{"formula": "ZrTa2WC4", "sg": "R3m", "case": "(11-20) surface, 4.7 Å film", "xc": "r²SCAN", "γ_surf [J/m2]": 3.31}
{"formula": "tetragonal NbTe4 (niobium tetratelluride)", "sg": "P4/mcc, #124", "case": "(100) slab, slab thickness = 6.5 Å", "xc": "LDA", "remark": "doubtful: it includes the strain energy of another functional's geometry", "γ_surf [J/m2]": 0.27}
{"formula": "rhombohedral Y2Ni2Se", "sg": "R-3m, #166", "case": "(11-20) slab, slab thickness = 7.8 Å", "xc": "HISS", "remark": "doubtful: it includes the strain energy of another functional's geometry", "γ_surf [J/m2]": 1.13}
{"formula": "hexagonal CaCu2Ge", "sg": "P63/mmc, #194", "case": "(10-10) slab, slab thickness = 10.7 Å", "xc": "HSE06", "remark": "doubtful: it includes the strain energy of another functional's geometry", "γ_surf [J/m2]": 1.20}
{"formula": "K3Sb2", "sg": "C2/c", "case": "(110) surface, 6.4 Å film", "xc": "r²SCAN", "γ_surf [J/m2]": 0.19}
{"formula": "tetragonal V5Mo4Rh", "sg": "P4/mmm, #123", "case": "(101) slab, slab thickness = 8.9 Å", "xc": "PET-OMAD-S (machine-learned potential)", "γ_surf [J/m2]": 3.12}
{"formula": "tetragonal RhSn4", "sg": "I41/acd, #142", "case": "(110) slab, slab thickness = 4.4 Å", "xc": "GGA-PBEsol", "γ_surf [J/m2]": 0.79}
{"formula": "monoclinic Nb5V", "sg": "C2/m, #12", "case": "(100) slab, slab thickness = 14.5 Å", "xc": "PET-MAD-S 1.6 (machine-learned potential)", "γ_surf [J/m2]": 2.38}
{"formula": "tetragonal Sc2O", "sg": "I41/amd, #141", "case": "(100) slab, slab thickness = 10.9 Å", "xc": "r2SCAN+D3(BJ)-ATM", "γ_surf [J/m2]": 1.46}
{"formula": "IrNi", "sg": "R-3m", "case": "(10-10) surface, 5.3 Å film", "xc": "vdW-DF", "remark": "doubtful: it includes the strain energy of another functional's geometry", "γ_surf [J/m2]": 2.62}
{"formula": "cubic Nb3Cr", "sg": "Fm-3m, #225", "case": "(110) slab, slab thickness = 4.5 Å", "xc": "r2SCAN+SOC", "γ_surf [J/m2]": 2.30}
{"formula": "cubic Y2Ni6B", "sg": "Fm-3m, #225", "case": "(111) slab, slab thickness = 17.8 Å", "xc": "MACE-MPA-0 (machine-learned potential)", "γ_surf [J/m2]": 1.36}
{"formula": "tetragonal CuIn2AsSe2", "sg": "I-4m2, #119", "case": "(100) slab, slab thickness = 6.3 Å", "xc": "GAM", "remark": "doubtful: it includes the strain energy of another functional's geometry", "γ_surf [J/m2]": 0.40}
{"formula": "orthorhombic Rb2NiSb2", "sg": "Cmcm, #63", "case": "(100) slab, slab thickness = 7.3 Å", "xc": "PBEsol+U", "remark": "doubtful: it includes the strain energy of another functional's geometry", "γ_surf [J/m2]": 0.16}
{"formula": "orthorhombic ScAu3", "sg": "Pmmn, #59", "case": "(100) slab, slab thickness = 4.8 Å", "xc": "PET-OMat-S (machine-learned potential)", "γ_surf [J/m2]": 0.84}
{"formula": "tetragonal TaAuAl", "sg": "P4/nmm, #129", "case": "(100) slab, slab thickness = 8.5 Å", "xc": "PET-OMat-S (machine-learned potential)", "γ_surf [J/m2]": 1.75}